{"formula": "orthorhombic KMg3CdP3", "sg": "Pmm2, #25", "xc": "LDA", "electron effective mass [electron masses]": 0.40}